First-principles data

TASK predicts that HfSi2S6 (space group P-31m, #162) has an electron effective mass of 0.59 electron masses.